Simulation summary

1. Pt2Mo-type VNi2(010) surface (Immm), 5.3 Å film: r²SCAN density of electronic states g(E) within roughly 0.2 eV on either side of the Fermi level 1.548 states/eV per atom
2. ZrTiN2(11-20) surface (R-3m), 9.3 Å film: GGA-PBE (remark: doubtful) density of electronic states g(E) within roughly 0.2 eV on either side of the Fermi level 0.343 states/eV per atom
3. AlCu, (11-20) film, about 10 Å thick, with In for the outermost Al: LDA+SOC density of electronic states g(E) within roughly 0.2 eV on either side of the Fermi level 0.386 states/eV per atom
4. Zr4C3N(11-20) surface (R-3m), 6.6 Å film: LDA density of electronic states g(E) within roughly 0.2 eV on either side of the Fermi level 0.366 states/eV per atom
5. Li2PdGa(110) surface (F-43m), 8.5 Å film: GGA-PBEsol density of electronic states g(E) within roughly 0.2 eV on either side of the Fermi level 0.410 states/eV per atom
6. FeAl(110) surface (Pm-3m), 4.1 Å film: GGA-PBE density of electronic states g(E) within roughly 0.2 eV on either side of the Fermi level 0.984 states/eV per atom, spin polarization ratio near the Fermi energy -47.20 %, largest local spin magnetic moment μ_spin 2.253 Bohr magnetons
7. HfSeTe (P3m1): LDA density of electronic states g(E) within roughly 0.2 eV on either side of the Fermi level 0.237 states/eV per atom, average vF 4.265 10⁵ m/s
8. AgCu6(001) surface (C2/m), 17.2 Å film: LDA density of electronic states g(E) within roughly 0.2 eV on either side of the Fermi level 0.313 states/eV per atom
9. eta-AuSn4(001) surface (Ccce), 6.4 Å film: r²SCAN density of electronic states g(E) within roughly 0.2 eV on either side of the Fermi level 0.370 states/eV per atom
10. Mo3Sn, (0001) film, about 9 Å thick: LDA density of electronic states g(E) within roughly 0.2 eV on either side of the Fermi level 0.478 states/eV per atom
11. C54 TiGe2(100) surface, 8.7 Å film: LDA density of electronic states g(E) within roughly 0.2 eV on either side of the Fermi level 0.666 states/eV per atom
12. TiPtSi2 (Pmn21), (100) surface, 8.1 Å film: GGA-PBEsol density of electronic states g(E) within roughly 0.2 eV on either side of the Fermi level 0.491 states/eV per atom